Simulation summary

Q: What does hybrid DFT (HSE06) give for orthorhombic BaSr3Bi2O (barium strontium bismuth oxide) [No. 71]?
A: The mean distance from Sr to its nearest neighbour is 2.860 Å.